Computed values

## gaseous FeF2(CO)4, name: tetracarbonyldifluoroiron
ωB97X-D3(BJ) results
remark: a ground state's spin is unsure
maximum C-Fe-F angle: 176 degrees
θ_F-Fe-F: 92 degrees